Simulation summary

r2SCAN meta-GGA predicts that the (010) surface of CuCd2InSe4 (space group Cm) (8.4 Å film) has a surface energy of 0.33 J m⁻². DFT (PBEsol) predicts that the (100) facet of WUC$_2$ (space group Pnma) (11.2 Å film) has a surface energy of 3.76 J m⁻². HSE06 hybrid DFT predicts that the (0001) facet of In$_2$Hf$_6$N (space group P$\bar{3}$m1) (5.1 Å film) (remark: doubtful: it includes the strain energy of another functional's geometry) has a surface energy of 1.79 J m⁻². r2SCAN meta-GGA predicts that the (11-20) surface of IrCo2Ni (space group P-6m2) (7.8 Å film) has a surface energy of 2.51 J m⁻².